First-principles data

O substituting for Se in an isolated 2H-WSe2 monolayer biaxially compressed by 2%
functional: rev-vdW-DF2
remark: a lower bound, as the guest's own compounds aren't counted; not checked against measurements
formation energy when neutral (W-rich, with O from O2 gas): -2.88 eV
formation energy when neutral (Se-rich, with O from O2 gas): -2.16 eV

As substitutional at the S site of freestanding single-layer 2H-WS2
functional: r2SCAN+rVV10
remark: not checked against measurements
formation energy when neutral (from solid As and α-S): 2.37 eV